Computed values

When half-Heusler RuVSb is calculated with r²SCAN, the theoretical band-gap energy is 0.45 eV.